Computed values

Formula; Symmetry; Case; Theory; Remark; E_f [eV]
Hf3TaS4Se4; #8; v_Se^{0} (site 4 of 4), 24 atoms per supercell, pure elements as reference; r²SCAN+D3(BJ); -; 4.0
Pb7Bi4Se13; #2; Cu_i^{0}, 48 atoms per supercell, pure elements as reference; optPBE-vdW; doubtful: it includes the strain energy of another functional's geometry; 1.1
NaTlS3; Cm; neutral Na-on-Tl antisite, 30-atom cell, from the pure elements; PBEsol; -; -1.2
MgPt3; Pm-3m; neutral Pt vacancy, 32-atom cell, Pt-rich; r2SCAN; -; 1.8
Zr4AlN2; #63; O_i^{0}, 28 atoms per supercell, pure elements as reference; HSE06; doubtful: it includes the strain energy of another functional's geometry; -3.6
Ti2CuAl3; P3m1; neutral Al-on-Ti antisite (next to 3 Al, 3 Cu and 6 Ti), 24-atom cell, from the pure elements; PBEsol; -; -0.4
LaTa6Sn6; P6/mmm; neutral Sn vacancy (site 3 of 3), 26-atom cell, from the pure elements; HSE06; doubtful: it includes the strain energy of another functional's geometry; 3.9
TaWMo2Se8; #8; Mo_Se^{0} (site 8 of 8), 24 atoms per supercell, pure elements as reference; OFR2; doubtful: it includes the strain energy of another functional's geometry; 3.9
ScZrIrAg; #216; v_Ag^{0}, 32 atoms per supercell, pure elements as reference; PET-OMAD-S (machine-learned potential); -; 0.4
Hf2TaNbC4; #166; v_Ta^{0}, 32 atoms per supercell, pure elements as reference; MACE-MPA-0 (machine-learned potential); -; 6.2
RbInBiH; #160; v_H^{0}, 32 atoms per supercell, pure elements as reference; r²SCAN+D3(BJ); -; 0.5
ScBiRu2O6; #146; O_i^{0}, 30 atoms per supercell, pure elements as reference; BEEF-vdW; doubtful: it includes the strain energy of another functional's geometry; -0.3
Sr2SbSnAs; #2; v_Sn^{0}, 30 atoms per supercell, pure elements as reference; BEEF-vdW; doubtful: it includes the strain energy of another functional's geometry; 1.1
Sc2InAl5N8; #6; v_Al^{0} (site 2 of 5), 32 atoms per supercell, pure elements as reference; SevenNet-l3i5+D3(BJ) (machine-learned potential); -; 9.4
Ta5Nb3C4; Cm; neutral C vacancy (next to 3 Nb and 3 Ta), 36-atom cell, from the pure elements; MS-PBEl; doubtful: it includes the strain energy of another functional's geometry; 3.0
Y2PtCu4Ga3; #115; Pt_Ga^{0} (5-fold site), 30 atoms per supercell, pure elements as reference; PET-OMAD-S (machine-learned potential); -; 0.0